Calculations on lanthanum gallium aluminum silicide (La2GaAl4Si) (space group Amm2) with optB86b-vdW yield a formation enthalpy of -0.52 eV atom⁻¹.
With DFT-PBEsol, we obtain for Ga4SeTe5 (space group Imm2) a formation enthalpy of -0.17 eV atom⁻¹.
With SevenNet-0+D3(BJ) (machine-learned potential), we obtain for Ba2ScBiHf2O9 (space group Cmmm) a formation enthalpy of -3.07 eV atom⁻¹.
Calculations on a two-dimensional (2D) nanosheet of GeBiSbS4 with SCAN+rVV10 (remark: doubtful: it includes the strain energy of another functional's geometry) yield a formation enthalpy of -0.23 eV atom⁻¹.
With BLYP, we obtain for ordered W0.5Mo0.5Pt (space group Cmmm) a formation enthalpy of -0.20 eV atom⁻¹.
Calculations on La2Sb2Te3 (space group R-3m) with DFT-HSE06 (remark: doubtful: it includes the strain energy of another functional's geometry) yield a formation enthalpy of -0.29 eV atom⁻¹.
Calculations on W4BC (space group P2/c) with DFT-PBEsol yield a formation enthalpy of -0.11 eV atom⁻¹.
Calculations on the Ti-Ni-Al compound TiNi4Al3 (space group I4/mmm) with BEEF-vdW yield a formation enthalpy of -0.64 eV atom⁻¹.
With DFT-r2SCAN, we obtain for YCu2AlGa (space group I4mm) a formation enthalpy of -0.44 eV atom⁻¹.
Calculations on Re2GaC (space group P63/mmc) with DFT-r2SCAN yield a formation enthalpy of 0.33 eV atom⁻¹.
Calculations on ordered CuAl0.5Ga0.5S0.5Se1.5 (space group P1) with DFT-PBEsol yield a formation enthalpy of -0.58 eV atom⁻¹.
Calculations on TaHf2S3Se3 (space group Cm) with rev-vdW-DF2 yield a formation enthalpy of -1.33 eV atom⁻¹.
Calculations on TaPd8 (space group I4/mmm) with mBEEF yield a formation enthalpy of -0.34 eV atom⁻¹.
With DFT-r2SCAN, we obtain for BaCaRuBO6 (space group F-43m) (remark: not the ground state) a formation enthalpy of -1.83 eV atom⁻¹.
Calculations on L12 Ni3Au with DFT-PBEsol yield a formation enthalpy of 0.08 eV atom⁻¹.
With DFT-r2SCAN, we obtain for VTa3C3Si (space group R3m) a formation enthalpy of -0.53 eV atom⁻¹.